compound & symmetry & case & method & remark & separation of the aluminum–nitrogen neighbours most extended by the load at 11.7% applied tensile strain [Å] & separation of the aluminum–nitrogen neighbours most extended by the load at 12.2% applied tensile strain [Å] & separation of the aluminum–nitrogen neighbours most extended by the load at 12.5% applied tensile strain [Å] & separation of the aluminum–nitrogen neighbours most extended by the load at 12.8% applied tensile strain [Å] \\
\hline
AlN & P6$_{3}$mc & ordered substitutional alloy with Ca occupying 1/8 of the Al sites, wurtzite structure, neutral Al7CaN8 cell of symmetry Cm, in tension along [0001], other stresses relaxed & r²SCAN & the cell distorts with no load, and only one orientation of that was followed & 2.300 & 2.361 & 2.392 & 2.501 \\